| compound | space group | case | theory | remark | result |
|---|---|---|---|---|---|
| FeSi2 | Cmce | at 300 K | r²SCAN | - | median free path (heat carriers) 54 nm; median speed (heat carriers) 4.8 km/s; median lifetime (heat carriers) 11 ps |
| Au<sub>3</sub>ScO<sub>6</sub> | P-1 | calculated at 300 K | r²SCAN | - | median speed (heat carriers along the worst direction) 1.4 km/s; median lifetime (heat carriers along the worst direction) 15 ps |
| demicheleite-(I) (bismuth sulfide iodide) | - | - | r²SCAN+rVV10 | - | mean phonon frequency (Bi) 74 cm-1; mean phonon frequency (S) 233 cm-1; mean phonon frequency (I) 73 cm-1 |
| Ca4PdO6 | R-3c | - | r²SCAN | - | percent change of axes for 1 percent of volume (a) 0.38; percent change of axes for 1 percent of volume (c) 0.23 |
| Li14P2O3N6 | P-3 | electrons | HSE06+SOC | - | Seebeck coefficient at 600 K (doping 1e+18 per cm³) -639 μV/K; Seebeck coefficient at 600 K (doping 1e+19 per cm³) -443 μV/K; Seebeck coefficient at 600 K (doping 1e+20 per cm³) -260 μV/K; Seebeck coefficient at 600 K (doping 1e+21 per cm³) -110 μV/K |
| InGeO3 | C2/c | electrons | r²SCAN+SOC | - | Seebeck coefficient at 300 K (doping 1e+18 per cm³) -643 μV/K; Seebeck coefficient at 300 K (doping 1e+19 per cm³) -444 μV/K; Seebeck coefficient at 300 K (doping 1e+20 per cm³) -248 μV/K; Seebeck coefficient at 300 K (doping 1e+21 per cm³) -80 μV/K |
| molybdenum dinitride | P6<sub>3</sub>/mmc | calculated at 600 K | r²SCAN | - | lattice thermal conductivity (a) 59 W/(m K); lattice thermal conductivity (b) 59 W/(m K); lattice thermal conductivity (c) 63 W/(m K) |
| Rb2Te5 | C2/m | - | r²SCAN+SOC | The undoped crystal's own electrons and holes change the coefficient by 10 μV/K or more up to 10¹⁸ per cm³ at 600 K and up to 10¹⁹ at 900 K, and the second set's often at heavier doping and lower temperature too. Those values, of which some even have their sign reversed, hang on the gap, and on giving electrons and holes the same relaxation time. r2SCAN usually makes a gap too narrow. HSE06 gives these bands a gap of 0.76 eV | undoped Seebeck coefficient (300 K) -306 μV/K; undoped Seebeck coefficient (600 K) -225 μV/K; undoped Seebeck coefficient (900 K) -198 μV/K |
| ordered W<sub>0.875</sub>Mo<sub>0.125</sub> | Im-3m | inner-shell 4f electrons of W atoms, reference: tungsten, in space group 229 | r²SCAN | - | binding energy from the Fermi level 31.33 eV; binding energy shift -0.07 eV; initial state part of the shift -0.05 eV; screening part of the shift -0.02 eV |
| indium(I) tetrafluoroborate | Pmn2<sub>1</sub> | holes | r²SCAN+SOC | - | Seebeck coefficient at 600 K (doping 1e+18 per cm³) 810 μV/K; Seebeck coefficient at 600 K (doping 1e+19 per cm³) 612 μV/K; Seebeck coefficient at 600 K (doping 1e+20 per cm³) 414 μV/K; Seebeck coefficient at 600 K (doping 1e+21 per cm³) 217 μV/K |
| SrZnBi2 | #139 | - | PBEsol+SOC | - | electron phonon coupling lambda 0.40; three lowest branches share of lambda 26 %; superconducting temperature 0.12 K; superconducting temperature anisotropic 0.16 K; superconducting temperature by McMillan's formula 0.15 K; superconducting temperature by Allen and Dynes formula 0.15 K |
| CaMg5Ga2 | Immm | - | r²SCAN | - | superconducting temperature at other mu star (0.10) 0.10 K; superconducting temperature at other mu star (0.16) 0.00 K |